First-principles data

[rev-vdW-DF2] CdCl2-type cobalt dichloride (space group R-3m): magnetic moment = 1.00 μB/atom
[GW (G0W0 from r2SCAN)] Y2SeO6 (space group I-42m), on the lattice of Y2SO6: theoretical smallest direct gap = 6.944 eV